DFT results

| Crystal | Symmetry | Method | Remark | Result |
|---|---|---|---|---|
| FeLaLiTe3 | #63 | r²SCAN | - | volume per atom 26 Å3/atom |
| ordered Sr0.5Ca0.5S | #166 | HSE | - | calculated band gap 3.4 eV |
| NaLi3(SO4)2 | P1 | HSE | - | calculated smallest valence-to-conduction band separation at the same k-point 7.64 eV; theoretical density 2.28 g/cm^3; decomposition energy (negative if stable) 41 meV atom⁻¹ |
| KLaSe4Si | #4 | r²SCAN | - | volume per atom 30 Å3/atom |
| VO | P3m1 | r2SCAN+U | - | magnetic moment per atom 0.0 μB/atom |
| Al2FeI8 | #12 | r2SCAN+U+rVV10 | - | magnetic moment per atom 0.0 μB/atom |
| CGd3NO | #156 | r²SCAN | the magnetic order is undecided | magnetic moment per atom 3.5 μB/atom |
| TlCuTe | Pnma | r2SCAN+rVV10 | - | volume per atom 24 Å3/atom |